Simulation summary

GdO2Sc in R-3m, at 12 GPa by LDA+U+SOC => largest spin moment on one atom 6.807 μB, largest orbital moment on one atom, in size 0.015 μB